PtS2 on WSe2 was studied in r²SCAN+rVV10, where its binding energy Eb equals 16.0 meV/Å², its d_interlayer equals 3.45 Å and its interface dipole Δ equals 0.0727 eV.
monolayer WSSe stacked on monolayer ZrSeS was studied in r²SCAN+rVV10, where its binding energy Eb equals 15.7 meV/Å², its d_interlayer equals 3.46 Å and its interface dipole Δ equals -0.0914 eV.
Within r²SCAN+rVV10, CaFI on PtO2 is found to have a binding energy Eb of 12.9 meV/Å², a d_interlayer of 3.17 Å and an interface dipole Δ of -0.145 eV.
monolayer Ca(OH)₂ stacked on monolayer In2Se3-oct was studied in r²SCAN+rVV10 (remark: unreliable, as it has next to no gap), where its binding energy Eb equals 11.5 meV/Å² and its d_interlayer equals 2.41 Å.
ZrNI on MoSSe was studied in r²SCAN+rVV10, where its binding energy Eb equals 16.1 meV/Å², its d_interlayer equals 3.66 Å and its interface dipole Δ equals -0.0751 eV.
Within r²SCAN+rVV10, monolayer BiClTe stacked on monolayer TiNBr is found to have a binding energy Eb of 10.5 meV/Å², a d_interlayer of 3.61 Å and an interface dipole Δ of 0.0144 eV.
monolayer GeSe stacked on monolayer GaTe was studied in r²SCAN+rVV10, where its binding energy Eb equals 16.9 meV/Å², its d_interlayer equals 3.49 Å and its interface dipole Δ equals 0.116 eV.
monolayer BiClTe stacked on monolayer MgAl₂Se₄ was studied in r²SCAN+rVV10, where its binding energy Eb equals 11.0 meV/Å², its d_interlayer equals 3.68 Å and its interface dipole Δ equals 0.0714 eV.
GeSe on SnS2 was studied in r²SCAN+rVV10 (remark: unreliable, as it has next to no gap), where its binding energy Eb equals 17.0 meV/Å², its d_interlayer equals 3.27 Å and its interface dipole Δ equals -0.406 eV.
Within r²SCAN+rVV10, YOI on SiH is found to have a binding energy Eb of 7.56 meV/Å², a d_interlayer of 2.93 Å and an interface dipole Δ of -0.0304 eV.
Within r²SCAN+rVV10, HfSeS on MoSeS is found to have a binding energy Eb of 15.4 meV/Å², a d_interlayer of 3.33 Å and an interface dipole Δ of -0.0150 eV.
monolayer BiI₃ stacked on monolayer InSe was studied in r²SCAN+rVV10, where its binding energy Eb equals 10.0 meV/Å², its d_interlayer equals 3.66 Å and its interface dipole Δ equals -0.00808 eV.
Within r²SCAN+rVV10, monolayer SnS stacked on monolayer SnS₂ (remark: unreliable, as it has next to no gap) is found to have a binding energy Eb of 16.0 meV/Å², a d_interlayer of 3.31 Å and an interface dipole Δ of -0.250 eV.
monolayer Mo₀.₅W₀.₅Te₂ stacked on monolayer HfSeS was studied in r²SCAN+rVV10, where its binding energy Eb equals 15.5 meV/Å², its d_interlayer equals 3.60 Å and its interface dipole Δ equals -0.120 eV.
monolayer SnSe stacked on monolayer HfS₃ was studied in r²SCAN+rVV10 (remark: unreliable, as it has next to no gap), where its binding energy Eb equals 17.6 meV/Å², its d_interlayer equals 3.41 Å and its interface dipole Δ equals 0.00478 eV.
Within r²SCAN+rVV10, monolayer BN stacked on monolayer ZrNBr is found to have a binding energy Eb of 15.1 meV/Å², a d_interlayer of 3.42 Å and an interface dipole Δ of -0.0669 eV.
monolayer PtTe₂ stacked on monolayer MoSi₂N₄ was studied in r²SCAN+rVV10, where its binding energy Eb equals 16.6 meV/Å², its d_interlayer equals 3.55 Å and its interface dipole Δ equals 0.195 eV.
Within r²SCAN+rVV10, WTeS on MoSi2N4 is found to have a binding energy Eb of 19.7 meV/Å², a d_interlayer of 3.24 Å and an interface dipole Δ of 0.151 eV.
Within r²SCAN+rVV10, monolayer SnO stacked on monolayer BiITe is found to have a binding energy Eb of 10.7 meV/Å², a d_interlayer of 3.89 Å and an interface dipole Δ of -0.0434 eV.
monolayer BiTeI stacked on monolayer Mo₀.₇₅W₀.₂₅Se₂ was studied in r²SCAN+rVV10, where its binding energy Eb equals 13.3 meV/Å², its d_interlayer equals 3.63 Å and its interface dipole Δ equals -0.0219 eV.
Within r²SCAN+rVV10, monolayer CaI₂ stacked on monolayer GeH is found to have a binding energy Eb of 6.19 meV/Å², a d_interlayer of 2.92 Å and an interface dipole Δ of -0.0444 eV.
Within r²SCAN+rVV10, monolayer MoTeS stacked on monolayer WSe₂ is found to have a binding energy Eb of 17.8 meV/Å², a d_interlayer of 3.42 Å and an interface dipole Δ of 0.108 eV.
monolayer InOCl stacked on monolayer Sb₂Te₃ was studied in r²SCAN+rVV10, where its binding energy Eb equals 10.4 meV/Å², its d_interlayer equals 3.49 Å and its interface dipole Δ equals 0.0439 eV.
monolayer SnO stacked on monolayer WSTe was studied in r²SCAN+rVV10, where its binding energy Eb equals 13.3 meV/Å², its d_interlayer equals 4.06 Å and its interface dipole Δ equals 0.0504 eV.
Within r²SCAN+rVV10, monolayer InOCl stacked on monolayer BiClTe is found to have a binding energy Eb of 9.01 meV/Å², a d_interlayer of 3.56 Å and an interface dipole Δ of 0.00381 eV.
Within r²SCAN+rVV10, monolayer BiOBr stacked on monolayer ZrSe₃ is found to have a binding energy Eb of 13.1 meV/Å², a d_interlayer of 3.52 Å and an interface dipole Δ of -0.0281 eV.
Within r²SCAN+rVV10, PtSeS on MoS2 is found to have a binding energy Eb of 16.2 meV/Å², a d_interlayer of 3.33 Å and an interface dipole Δ of 0.0519 eV.
monolayer MgI₂ stacked on monolayer BiOI was studied in r²SCAN+rVV10, where its binding energy Eb equals 9.78 meV/Å², its d_interlayer equals 3.84 Å and its interface dipole Δ equals 0.119 eV.
Within r²SCAN+rVV10, monolayer In2Se3-tet stacked on monolayer PtTe₂ is found to have a binding energy Eb of 13.3 meV/Å², a d_interlayer of 3.66 Å and an interface dipole Δ of 0.0197 eV.
monolayer MoSi₂N₄ stacked on monolayer BiOI was studied in r²SCAN+rVV10, where its binding energy Eb equals 15.4 meV/Å² and its d_interlayer equals 3.51 Å.
Within r²SCAN+rVV10, monolayer Bi₂Se₃ stacked on monolayer ZrSeS is found to have a binding energy Eb of 13.3 meV/Å² and a d_interlayer of 3.37 Å.
MoTeS on GaSe was studied in r²SCAN+rVV10, where its binding energy Eb equals 14.8 meV/Å², its d_interlayer equals 3.34 Å and its interface dipole Δ equals 0.107 eV.